First-principles data

- gaseous TaCl4(StBu), name: (tert-butanethiolato)tetrachlorotantalum: ωB97M-V//ωB97X-D3(BJ) Ta 5d contribution to the orbital occupied by the extra electron at the optimized anion geometry 68 %, Cl 3p contribution to the orbital occupied by the extra electron at the optimized anion geometry 18 %, excess-electron orbital weight outside the occupied free-atom shells (relaxed anion) 8 %, r_rms of the extra electron's orbital in the relaxed anion 1.8 Å
- gaseous TaO2Cl, name: chlorodioxotantalum: ωB97M-V//ωB97X-D3(BJ) Ta 5d contribution to the orbital occupied by the extra electron at the optimized anion geometry 50 %, Ta 6s contribution to the orbital occupied by the extra electron at the optimized anion geometry 38 %, O 2p contribution to the orbital occupied by the extra electron at the optimized anion geometry 4 %, excess-electron orbital weight outside the occupied free-atom shells (relaxed anion) 7 %, r_rms of the extra electron's orbital in the relaxed anion 1.6 Å